First-principles data

CaTiIr2Ge in I-4m2, neutral titanium vacancy defect (Vac_Ti), 25-atom supercell, elemental reference states
functional: LDA
remark: doubtful: it includes the strain energy of another functional's geometry
formation energy: 3.01 eV

ZrMoN2 in R-3, neutral molybdenum vacancy defect (Vac_Mo) (site 1 of 2), 48-atom supercell, elemental reference states
functional: PET-OMat-S (machine-learned potential)
formation energy: 1.02 eV